At the DD-r2SCAN level, V_N–Zn_Al in w-AlN (total spin moment of 0 μB in the 0 charge state and 1 μB in the -1 charge state) (remark: such barriers missed their lab check, and real ones can be far lower) shows a ΔEb for e⁻ capture (Marcus), initial charge state 0 of 0.03 eV.
According to DD-r2SCAN, H_i–V_Hf in monoclinic HfO2 [No. 14] (spin-polarized, total moment 0 μB at charge state +1 and 1 μB at charge state 0, not the lowest-energy structure but a metastable one at charge state +1) (remark: may be a broken-symmetry spin state; such values missed their lab check) has a vertical emission energy for radiative electron capture at charge state +1 of 4.66 eV.
According to HSE06 on r2SCAN geometries, an In atom (bonded to 5 O; 2.86 Å from the defect) at an O vacancy holding two H (charge +2; as one H on metal and a hydroxyl; the missing O was bonded to 3 In; nearest metals In at 2.0 Å, In at 2.3 Å, In at 2.7 Å, Zn at 2.8 Å and In at 3.5 Å) in amorphous In-Zn oxide (In:Zn = 5:1) (remark: such values missed their lab check, which had only other elements; a learned potential made the glass) has an indium-115 quadrupolar coupling C_Q of 214 MHz.
At the RPBE on rescaled r2SCAN geometries level, a free-standing 3.07 nm thick (100) film of CoSi [P213] (56 atomic layers, both faces Co/Si-terminated and cut 1.32 Å above the next Co/Si layer) (remark: this method missed its lab check on elements' work functions) shows a work function Φ of 4.56 eV.
At the rev-vdW-DF2 level, an ordered monolayer of the alkyne C8H6 (R-C≡CH → RCC* + ½ H2, R = phenyl) on bare (110)-oriented RuAl surface (areal density 3.99 nm⁻², 2-molecule supercell) (remark: r2SCAN+rVV10's magnetism here may be an artefact) shows an avg. no. of bonds to substrate of 4 per molecule, a bond length ⟨r(C_mol–Ru_surf)⟩ of 2.06 angstrom and a bond length ⟨r(C_mol–Al_surf)⟩ of 2.23 angstrom.
According to DFT-r2SCAN, Be on In's site next to Si on In's site in zinc-blende InP [F-43m] (charge 0, Cs symmetry, local vibrational mode: the 3rd highest of 12 found about its light atoms) (remark: further local modes may be missing; the cell may be too small) has a harmonic frequency of 408 cm-1, a harmonic vibrational frequency (64-site supercell, single k-point) of 408 cm-1 and an ω_harm (defect ²⁸Si → ³⁰Si) of 400 cm-1.
At the DFT-HSE06 level, Cd_Ga–Cd_Ga in wurtzite GaN (global-minimum configuration found for each charge state) (remark: the spin is unsure; not checked against measurements) shows a (+/0) donor level above the valence band of 0.10 eV, a pressure coefficient of the energy separation from the VBM up to the (+1/0) level of -4 meV/GPa and a pressure coefficient of the energy separation from the (+1/0) level up to the CBM of 43 meV/GPa.
At the r2SCAN with HSE06 band edges level, the Cd_Al defect in ordered In0.5Al0.5P [No. 115] (chemical potentials referenced to the elemental phases) (remark: not checked against measurements) shows a formation energy ΔEf with the Fermi level at the center of the bandgap of 1.29 eV and a stable charge state q at midgap EF of -1 e.
At the r2SCAN+rVV10 + harmonic transition-state theory on rescaled r2SCAN geometries and vibrations level, sulfur hopping between interstitial positions in VSi2 [No. 180] (S displacing Si from its site, fastest direction lying in the (001) plane) (remark: not checked against measurements; an unconverged hop may be higher; most of the impurity would be trapped at vacancies, so a measured diffusivity would be lower; reaching this path from the most stable site may cost more) shows a log₁₀[D(100 °C)/(m² s⁻¹)] of -15.5, a log₁₀[D(400 °C)/(m² s⁻¹)] of -11.6, a log₁₀[D(800 °C)/(m² s⁻¹)] of -9.8, an effective activation energy of diffusivity, −kB d(ln D)/d(1/T), at 400 °C of 0.65 eV and a common logarithm of the diffusion frequency factor D₀ in m²/s at 400 °C of -6.7.
According to rev-vdW-DF2, SiH3SiH2 adsorbed on Ru(10-15) with an O precoverage of 8.9 nm⁻² (simulation cell of 1.35 nm² in the surface plane) (remark: the layer rearranges into a higher form than its reference, and a lower one may exist; an adsorbate has partly split; an adsorbed state may be short-lived; the search may have missed a lower arrangement of the layer) has a nearest-neighbour Si_ads–Ru_surf distance of 2.34 angstrom, a nearest-neighbour H_ads–Ru_surf distance of 1.70 angstrom, a max. Si-H bond length (adsorbate) of 1.76 angstrom and a d(Si–Si) in the adsorbate of 2.78 angstrom.
At the DFT-r2SCAN level, a Ge dangling bond (backed by two Ge and one Si) near the interface of SiO2 on relaxed Si0.25Ge0.75(001) (0.5 Å into the Si0.25Ge0.75 from interface 2, total charge 0, reaction: Ge-H → bare Ge + H on a nearby anion) (remark: one path at one site in one model; the same calculation in HSE06 missed its lab check) shows a forward reaction barrier of 2.67 eV, a reverse energy barrier of 0.76 eV and a reaction energy of 1.91 eV.
At the HSE06 on r2SCAN+rVV10 geometries level, GaSe-prototype AlS (one layer) over a polar α-In2Se3-prototype Ga2S3 monolayer (supercell of 1×1 on 1×1, strained polar layer, polarization toward the GaSe-type AlS that contacts its fourfold-coordinated face) (remark: not checked against measurements) shows a computed band gap of 1.81 eV.